DFT results

crystal  symmetry  system  theory  remark  result
V_O near the m-HfO2(001)/a-SiO2 interface  -  d = 5.9 Å from interface 1 into the monoclinic HfO2 layer, site with 3 Hf nearest neighbours  HSE06  one site in one model  integrated spin density in charge state 0 0.00 μ_B; d_min(Hf–Hf) across the vacancy, q = 0 3.27 Å
amorphous Si3N4 with 4.3 NH2 and 4.3 NH per nm²  -  tricarbonyl(trimethylenemethane)ruthenium adsorbed on a full inhibitor layer of butyltrihydroxysilane (bound by Si(nBu)(OH)3 + NH2* → SiC4H11O3* + NH3; 3.4 per nm²), less one molecule per cell,, 1.16 nm² cell  transition-state theory on optB88-vdW//r²SCAN+rVV10  not checked against measurements; one patch of a glass that a learned potential made; the reference layer relaxed to a lower form; the slab has a lower form; with estimated vibrations  Arrhenius activation energy Ea,des for desorption of the intact molecule, T = 250 °C 0.84 eV; log10 of the first-order rate constant for molecular desorption in s⁻¹ at 150 °C 7.6; log10 of the first-order rate constant for molecular desorption in s⁻¹ at 250 °C 9.5; log10 of the first-order rate constant for molecular desorption in s⁻¹ at 350 °C 10.8
P42/nmc tetragonal ZrO2, Cr on 6.25% of cation sites, compensating O vacancies on 1.56% of O sites  -  zero stress, one Zr30Cr2O63 special quasirandom structure (SQS)  PBEsol  not checked against measurements  pseudocubic lattice parameter, shortest axis 5.066 Å; intermediate axis length of the pseudocubic unit cell 5.069 Å; longest edge of the pseudocubic cell 5.174 Å
single Co atom on free-standing ML 1T-HfS2 with a top-bottom S vacancy pair at the shortest possible separation  -  -  HSE06+rVV10 on r²SCAN+rVV10 geometries  the same calculation in r2SCAN+rVV10 missed its lab check; may not be converged  adsorption energy at the most stable site, relative to the isolated atom (positive = bound) 3.63 eV; energy at the penetration transition state, referenced to the free atom -2.11 eV; ΔE at the most stable site, relative to an adatom on the defect-free sheet -0.95 eV; relative energy of the pass-through transition state (zero: adatom on pristine sheet) 0.57 eV
the reaction Ta(CH3O)(NH3)* → Ta(CH3O)* + NH3* on N-terminated ε-TaN(10-11)  -  -  optB88-vdW//rev-vdW-DF2  this method puts whole depositions too far uphill  reaction energy relative to isolated adsorbed species, without coadsorbate interactions -0.44 eV
isolated slab with 4 metal-atom layers built from bulk P21/c ZrO2 in the (001) orientation  -  after adsorption of 2 H2O per 27 Å² on each of the two surfaces  r²SCAN+rVV10  not checked against measurements  surface stress along the 5.13 Å cell edge (tensile positive) 0.10 N/m; τ⊥ (surface stress normal to the 5.13 Å cell edge, tension positive) 1.43 N/m; magnitude of the surface shear stress along the 5.13 Å cell edge 0.55 N/m
non-crystalline In–Ga–Zn oxide with [In]:[Ga]:[Zn] = 1:3:2  -  O atom (neighbours Ga at 1.86 Å (which has 4 O), Ga at 1.88 Å (4 O), Ga at 2.20 Å (4 O); 2.91 Å from the defect) at an O vacancy holding one H (charge +1; as H on metal; the missing O was bonded to 1 In, 1 Ga and 1 Zn; nearest metals Zn at 1.7 Å, Ga at 2.0 Å, In at 2.6 Å, Ga at 3.1 Å and Ga at 3.2 Å)  r²SCAN ΔSCF  not checked against measurements; a learned potential made the glass; without the cell's charged background, about 0.2 eV higher per unit of positive charge  O 1s core-level shift (CLS) from the mean O binding energy in the pristine film 0.18 eV
cubic Ir  Fm-3m, cubic  compressive loading in the [110] direction, uniaxial stress state  r2SCAN  past the first instability in r2SCAN  frequency of the softest non-translational phonon mode in a small supercell under 12% compressive strain (negative values denote imaginary modes) -1.81 THz; frequency of the softest non-translational phonon mode in a small supercell under 17.4% compressive strain (negative values denote imaginary modes) -5.44 THz
hydroxylated bixbyite Y2O3(111), with 3.1 bridging OH per nm²  -  O atom (in ClMoO2; bonded to Mo, and to Y of the surface; one of 2 alike) of the adsorbed product of the step O-H* + MoO2Cl2 → O-MoO2Cl* + HCl, coverage 0.52 per nm²  HSE06 ΔSCF on r²SCAN+rVV10 geometries  not checked against measurements; the product may have lower forms; less sure, as electrons probably drifted into a level that the hole pulls down  ΔBE(O 1s) vs. O bonded to Mo in MoO2Cl2(g) -2.59 eV
TiAl3  I4/mmm  Ta migration by the vacancy mechanism, on Al's site, paired with a vacancy of Al, rich limits set by the pure elements or spontaneous vacancies, ignoring other compounds  r2SCAN  this method missed its lab check; a lower, disordered structure isn't counted; an upper bound; diffusion in real samples may be far faster  activation energy for diffusion including vacancy formation in the titanium-rich limit 3.17 eV; activation energy for diffusion including vacancy formation in the aluminum-rich limit 3.75 eV
Ti(NMe2)4 adsorbed on Mo(110), with half a layer of O in threefold hollows (2×1)  -  molecularly adsorbed at 0.89 per nm²  r²SCAN+rVV10  not checked against measurements; at best metastable, as a reacted form is lower in r2SCAN+rVV10  adsorbate binding energy Eb (more negative = stronger binding) -2.24 eV
amorphous InGaZnO4 of low density (5.53 g/cm³)  -  H atom (of a hydroxyl; nearest O at 0.968 and 2.69 Å; its O has Zn at 1.97 Å (which has 4 O), Ga at 2.21 Å (5 O), In at 2.25 Å (6 O)) at interstitial H (charge +1; as a hydroxyl; nearest metals Zn at 2.5 Å, Ga at 2.7 Å, In at 2.8 Å, Zn at 2.9 Å and Zn at 3.0 Å)  r2SCAN  such values missed their lab check, which had only other elements; a learned potential made the glass  C_Q(²H) 0.297 MHz; quadrupolar asymmetry parameter ηQ 0.01
reaction GaH2(OH)(g) + e⁻ → GaH(OH)⁺(g) + H⁻(g) + e⁻  -  -  CCSD(T)//ωB97X-D3(BJ)  not checked against measurements  thermodynamic threshold energy at 0 K 9.93 eV
Si(100)-(2×1) surface with every surface dimer terminated by one H per atom  -  etch step (*Si)2(*SiH)SiF + HF(g) → (*Si)(*SiH)SiF2 + *SiH (HF breaking the Si-Si back bond), 1.18 nm^2 surface supercell  transition-state theory on HSE06-D3(BJ)//r²SCAN+rVV10  r2SCAN+rVV10 missed its lab check on barriers  log10 of the rate of passing over the activation barrier in s⁻¹ per available site, gas reactant at 1 Torr, 25 °C -19.1; log10 of the rate of passing over the activation barrier in s⁻¹ per available site, gas reactant at 1 Torr, 250 °C -9.6; log10 of the rate of passing over the activation barrier in s⁻¹ per available site, gas reactant at 1 Torr, 600 °C -4.4; log10 of the first-order rate constant in s⁻¹ for reaction of the adsorbed reactant at 25 °C -14.5; log10 of the first-order rate constant in s⁻¹ for reaction of the adsorbed reactant at 250 °C -3.0; log10 of the first-order rate constant in s⁻¹ for reaction of the adsorbed reactant at 600 °C 3.2
gas-phase reaction [BMe2(OMe)]2 → 2 BMe2(OMe)  -  -  CCSD(T)//PBE0-D3(BJ)  not checked against measurements  298 K dissociation enthalpy 29.4 kJ mol⁻¹
the gas-phase reaction Al(CH3CH(CH3)O)(CH3)2 + Si(OH)3(Si(OH)3) → Al(Si(OH)3)(CH3)2 + Si(OH)3(OCH(CH3)2)  -  second reactant: a molecular model of an oxygen vacancy, which is an Si-Si bond; surface modeled: silica  transition-state theory with Eckart tunneling on r²SCAN-D4//ωB97X-D3(BJ)  not checked against measurements; the pair has a much lower bound form, so the molecule may stay on the site instead; another of the model's groups binds in the highest saddle, which may lie too low; overstated, as the saddle lies below the reactants  decadic logarithm of the reaction rate constant in cm³ per molecule per second at 100 °C in the high-pressure limit -15.2; decadic logarithm of the reaction rate constant in cm³ per molecule per second at 200 °C in the high-pressure limit -15.8; decadic logarithm of the reaction rate constant in cm³ per molecule per second at 300 °C in the high-pressure limit -16.2; decadic logarithm of the reaction rate constant in cm³ per molecule per second at 400 °C in the high-pressure limit -16.4
the gas-phase dissociative ionization e⁻ + P(iPr)Cl2 → P(iPr)Cl + Cl⁺ + 2 e⁻  -  -  PBE0-D3(BJ)//ωB97X-D3(BJ)  not checked against measurements  thermodynamic threshold energy at 0 K 16.42 eV
pair of neutral Si and La atoms in vacuum  -  lowest electronic state found, relative to the separated-atom limit  scalar-relativistic LDA  not checked against measurements  interaction energy at a separation of 0.25 Å 8237.5 eV; interaction energy at a separation of 0.3 Å 5467.6 eV; interaction energy at a separation of 0.35 Å 3708.9 eV; interaction energy at a separation of 0.4 Å 2583.5 eV; interaction energy at a separation of 0.45 Å 1864.0 eV; interaction energy at a separation of 0.5 Å 1388.4 eV
bare Cu(111)  -  gain peak (mostly the antisymmetric C-H stretch of CH2 bonded to C and S) in the infrared difference spectrum (after less before, reacting groups only, field normal to the surface, 20 cm-1 line width) of the step EtSH → SEt* + H* (EtSH dissociates at a bond to H), 0.9 nm² cell  r²SCAN+rVV10  such values missed their lab check in r2SCAN+rVV10; the product may have lower forms  ω_harm 3076 cm^-1
short-circuited TaC(111)/Pca2_1-Hf0.5Zr0.5O2(001)/TaC(111) heterostructure with each electrode terminated by its C plane  -  8 cation planes thick, ordered alloy, rock-salt TaC strained to fit the film, single domain, polarization counted from cubic fluorite  RPBE on r²SCAN+rVV10 geometries  not checked against measurements; an electrode reconstructed; an interface reacted  out-of-plane electric field Ez inside the film (negative if antiparallel to P) 1.1 MV/cm
alpha-MoTe2  -  Mo-site Y (Y_{Mo})  HSE06  not checked against measurements  most positive stable charge state 0.00 e
bixbyite In2O3  Ia-3  Ga on In's site, S6-symmetric In site, charge +2, no free-carrier scattering, 1e20 defects/cm³  r²SCAN + T-matrix and Boltzmann transport  this method missed its lab check on dopants that give free carriers; rough, as an atom is too loosely held to be harmonic  κL (300 K, defect mass perturbation only) 13.2 W/m-K
native copper oxide modeled as Cu2O(100) with 5.6 bridging OH nm⁻²  -  reaction AlMe3 → AlMe2* + Me* (AlMe3 = trimethylaluminium), simulation cell cross-section 1.43 nm²  HSE06-D3(BJ)//r²SCAN+rVV10  r2SCAN+rVV10 missed its lab check on barriers; the saddle covers only part of the step  activation barrier from the adsorbed state 1.46 eV; ETS relative to the separated reactants -0.04 eV
the gas-phase reaction SnMe3(OiPr) → SnMe3(OH) + propene  -  -  ωB97M-V//PBE0-D3(BJ)  not checked against measurements  enthalpy change of the reaction at 298 K 60.6 kJ mol⁻¹; Gibbs free energy change of the reaction at 298 K and 1 bar 6 kJ mol⁻¹; Gibbs free energy change of the reaction at 500 K and 1 bar -34 kJ mol⁻¹; Gibbs free energy change of the reaction at 700 K and 1 bar -73 kJ mol⁻¹
GaN(10-10), with one NH2 on each top Ga and one H on each top N  -  surface N atom (bonded to H and Ga, and to Hf of the adsorbate; accepting an H bond from N, donating an H bond to N; level with the adsorbate-free surface's top heavy atom) beside the adsorbed product of the step N-H* + HfCl4 → N-HfCl3* + HCl, coverage 1.01 per nm²  r²SCAN ΔSCF on r²SCAN+rVV10 geometries  its lab check passed, but had no case like this; the product may have lower forms  N 1s XPS binding energy referred to the vacuum level of the surface before adsorption and calibrated to a single measured peak 400.85 eV; N 1s binding energy shift relative to the substrate peak -0.22 eV; ΔBE_initial(N 1s) vs. substrate peak -0.85 eV; screening component of the substrate-referenced nitrogen 1s binding-energy shift 0.63 eV
SiF3N(CH3)2* → SiF2N(CH3)2* + F* step on the Si-terminated PtSi(011) slab (axes b < a < c)  -  -  harmonic transition-state theory on optB88-vdW//rev-vdW-DF2  the same calculation in rev-vdW-DF2 missed its lab check on barriers  base-10 logarithm of the forward reaction rate constant in s⁻¹ at 200 °C 7.4; base-10 logarithm of the forward reaction rate constant in s⁻¹ at 300 °C 8.3; base-10 logarithm of the forward reaction rate constant in s⁻¹ at 400 °C 8.9; log10 of the reverse rate coefficient in s⁻¹ per surface site at 300 °C, for unit coverages of the reacting species -1.2; log₁₀ of the surface reaction probability per collision from the gas phase at 300 °C -2.9
gaseous SnHCl3⁺  -  doublet, cation of: trichlorohydridotin  ωB97X-D3(BJ)  -  zero-point vibrational energy 0.286 eV; lowest harmonic wavenumber ν̃_min 94 cm^-1; highest harmonic vibrational frequency 2094 cm^-1
dissociative electron capture by BeF to give Be + F⁻ in the gas phase  -  -  CCSD(T)//ωB97X-D3(BJ)  not checked against measurements  thermodynamic threshold energy at 0 K 2.44 eV
a-TiO2  -  one H2O molecule  transition-state theory on rev-vdW-DF2 on r²SCAN+rVV10 geometries  not checked against measurements; a learned potential made the glass; for the intact gas, which may also react with the glass; uncertain by an order of magnitude or more; a real film may be far more permeable; in some cells the gas reacts beyond the saddle, or a lower path may be missing, or the gas only turns or shifts at the saddle  5-cell median of log₁₀ permeability at 200 °C in the dilute limit, with permeability in mol·m/(m²·s·Pa) -33.7; 5-cell median of log₁₀ permeability at 400 °C in the dilute limit, with permeability in mol·m/(m²·s·Pa) -28.5
free-standing (110) slab of polar orthorhombic (Pca21) Hf0.5Zr0.5O2 with 8 cation layers  -  c is the polar axis, cation planes alternate between Hf and Zr, 2×1 surface unit cell, nothing adsorbed  r²SCAN+rVV10  not checked against measurements  mean effective coordination number CN_eff for cation plane 1 from the top surface and its counterpart from the bottom surface 5.3; mean effective coordination number CN_eff for cation plane 2 from the top surface and its counterpart from the bottom surface 6.6; mean effective coordination number CN_eff for cation plane 3 from the top surface and its counterpart from the bottom surface 6.9; mean effective coordination number CN_eff for cation plane 4 from the top surface and its counterpart from the bottom surface 6.8
pair of neutral Li and S atoms in vacuum  -  lowest-energy electronic state found  scalar-relativistic r²SCAN  -  HOMO eigenvalue at an interatomic distance of 1.2 Å -5.63 eV; HOMO eigenvalue at an interatomic distance of 1.3 Å -6.35 eV; HOMO eigenvalue at an interatomic distance of 1.4 Å -6.09 eV; HOMO eigenvalue at an interatomic distance of 1.5 Å -5.86 eV; HOMO eigenvalue at an interatomic distance of 1.6 Å -5.66 eV
a-HfO2  -  one He atom  transition-state theory on rev-vdW-DF2 on r²SCAN+rVV10 geometries  not checked against measurements; a learned potential made the glass; uncertain by an order of magnitude or more; a real film may be far more permeable; in some cells the top is approximate, as no saddle converged  5-cell median of log₁₀ permeability at 25 °C in the dilute limit, with permeability in mol·m/(m²·s·Pa) -50.4; 5-cell median of log₁₀ permeability at 200 °C in the dilute limit, with permeability in mol·m/(m²·s·Pa) -36.7; 5-cell median of log₁₀ permeability at 400 °C in the dilute limit, with permeability in mol·m/(m²·s·Pa) -29.8